Calculated properties

When ZnCdPb₆Se₈ (space group P2/m, #10) ((001) in-plane biaxial strain of +1.5%) is calculated with PET-OMAD-S (machine-learned potential), the strain energy per atom is 2.187 meV/atom and the average in-plane stress (tensile positive) is 0.893 GPa.
When VBaCsF₇ (space group Cmcm, #63) is calculated with PBE+U, the formation energy per atom is -3.41 eV atom⁻¹.